W3TeSe5 (P-62m) was studied in r2SCAN+rVV10, where its magnetic moment per atom equals 0.00 Bohr magnetons per atom.
GaGeH3CO3 (P-1) was studied in r2SCAN+D4, where its magnetic moment per atom equals 0.00 Bohr magnetons per atom.
β-PbTeO3 was studied in DFT (r2SCAN), where its magnetic moment per atom equals 0.00 Bohr magnetons per atom.
W3B2C2 (P63/mmc) was studied in DFT (r2SCAN), where its magnetic moment per atom equals 0.00 Bohr magnetons per atom.